- Na4CaBi2 in P21/m: HSE06+D3 calculated bandgap 0.66 eV
- Pt3SnS in Pm-3m: r2SCAN enthalpy of formation 0.19 eV per atom
- Mg12HfV4O18 in P2/m: r²SCANh theoretical density 4.70 g/cm³, E_hull (compound itself excluded from the hull) 31 meV atom⁻¹
- YB6 (110) in Pm-3m: r2SCAN surface energy 1.65 J m-2